Calculated properties

Compound, Space group, Method, Result
tetragonal BaRuIrGe₂ (barium ruthenium iridium germanide), "I4̄m2, #119", DFT-PBEsol, second-order elastic constant C33 84.46 GPa; second-order elastic constant C44 60.65 GPa; Poisson's ratio (Hill) 0.217; vL (polycrystal) 4.053 km s⁻¹; vt (polycrystal) 2.437 km s⁻¹; ΘD (elastic) 295.0 K
ZrTiGe, I4/mmm, DFT-PBEsol, second-order elastic constant C33 285.3 GPa; second-order elastic constant C44 85.72 GPa; Poisson's ratio (Hill) 0.288
tetragonal Sr₅Bi₂O₂ (strontium bismuth oxide), "P4/mmm, #123", DFT (LDA), second-order elastic constant C33 98.20 GPa; second-order elastic constant C44 27.89 GPa; Poisson's ratio (Hill) 0.283; vL (polycrystal) 3.899 km s⁻¹; vt (polycrystal) 2.146 km s⁻¹; ΘD (elastic) 237.3 K
V2IrC, P63/mmc, DFT-PBEsol, second-order elastic constant C33 588.9 GPa; second-order elastic constant C44 146.3 GPa; Poisson's ratio (Hill) 0.264; vL (polycrystal) 6.769 km s⁻¹; vt (polycrystal) 3.834 km s⁻¹; ΘD (elastic) 567.4 K
tetragonal Ti₂MoP₂ (titanium molybdenum phosphide), "P4/mbm, #127", hybrid DFT (HSE06), second-order elastic constant C33 309.6 GPa; second-order elastic constant C44 130.5 GPa; Poisson's ratio (Hill) 0.249; vL (polycrystal) 7.612 km s⁻¹; vt (polycrystal) 4.397 km s⁻¹; ΘD (elastic) 605.3 K
hexagonal NbTa₃C₂N₂, "P6̄m2, #187", DFT-PBEsol, second-order elastic constant C33 828.7 GPa; second-order elastic constant C44 153.6 GPa; Poisson's ratio (Hill) 0.251; vL (polycrystal) 6.690 km s⁻¹; vt (polycrystal) 3.857 km s⁻¹; ΘD (elastic) 574.0 K
tetragonal intermetallic La₂Rh₂Au, "P4/mbm, #127", DFT-PBEsol, second-order elastic constant C33 138.4 GPa; second-order elastic constant C44 19.65 GPa; Poisson's ratio (Hill) 0.393; vL (polycrystal) 3.582 km s⁻¹; vt (polycrystal) 1.507 km s⁻¹; ΘD (elastic) 182.6 K
ZrCuGe, P4/nmm, DFT-PBEsol, second-order elastic constant C33 248.0 GPa; second-order elastic constant C44 80.18 GPa; Poisson's ratio (Hill) 0.262; vL (polycrystal) 5.743 km s⁻¹; vt (polycrystal) 3.260 km s⁻¹; ΘD (elastic) 429.0 K